Calculated properties

According to r2SCAN, a Ga atom (neighbours O at 1.86, 1.86 and 1.89 Å; nearest metal Zn at 3.18 Å; 1.78 Å from the defect) with the most spin in its sphere at an O vacancy (charge +1; the missing O was bonded to 2 In and 1 Ga; nearest metals Ga at 1.8 Å, In at 2.4 Å, In at 3.0 Å, Zn at 3.1 Å and In at 3.4 Å) in amorphous InGaZnO4 of low density (5.53 g/cm³) (remark: not checked against measurements; a learned potential made the glass; it may ionize in a larger cell; this method's Ga and In couplings were 30 to 70% too small in two measured radicals; the isotropic part lacks core polarization; this form is never the stable one in HSE06) has an isotropic hyperfine coupling a$_{iso}$ of gallium-69 of 2323 MHz, a smallest-magnitude principal value of the ⁶⁹Ga hyperfine tensor of 2261 MHz, a principal ⁶⁹Ga HFCC (middle in magnitude) of 2264 MHz and a principal ⁶⁹Ga HFCC (largest in magnitude) of 2446 MHz.

At the LAK on r2SCAN geometries level, a Ga atom (neighbours O at 1.83, 1.88, 1.91, 1.92 and 2.09 Å; nearest metal Ga at 2.80 Å; 4.61 Å from the defect) at an O vacancy (charge +1; the missing O was bonded to 3 Ga; nearest metals Ga at 1.9 Å, Ga at 2.3 Å, Ga at 2.5 Å, Ga at 2.7 Å and Ga at 2.9 Å) in amorphous-phase Ga$_2$O$_3$ (remark: not checked against measurements; a learned potential made the glass; the structure isn't a minimum in HSE06; the isotropic part lacks core polarization; this form is never the stable one in HSE06) shows an isotropic hyperfine coupling a$_{iso}$ of gallium-69 of 113 MHz, a smallest-magnitude principal value of the ⁶⁹Ga hyperfine tensor of 108 MHz, a principal ⁶⁹Ga HFCC (middle in magnitude) of 108 MHz and a principal ⁶⁹Ga HFCC (largest in magnitude) of 122 MHz.

According to r2SCAN, a Ga atom (neighbours O at 1.84, 1.85, 1.88 and 1.94 Å; nearest metal Ga at 2.69 Å; 4.61 Å from the defect) at an O vacancy (charge +1; the missing O was bonded to 3 Ga; nearest metals Ga at 2.0 Å, Ga at 2.4 Å, Ga at 2.5 Å, Ga at 3.1 Å and Zn at 3.5 Å) in a-GaZnO (Ga:Zn = 5:1) (remark: not checked against measurements; a learned potential made the glass; this method's Ga and In couplings were 30 to 70% too small in two measured radicals; the isotropic part lacks core polarization; this form is never the stable one in HSE06) has an isotropic hyperfine coupling a$_{iso}$ of gallium-69 of 85.6 MHz, a smallest-magnitude principal value of the ⁶⁹Ga hyperfine tensor of 83.2 MHz, a principal ⁶⁹Ga HFCC (middle in magnitude) of 83.9 MHz and a principal ⁶⁹Ga HFCC (largest in magnitude) of 89.8 MHz.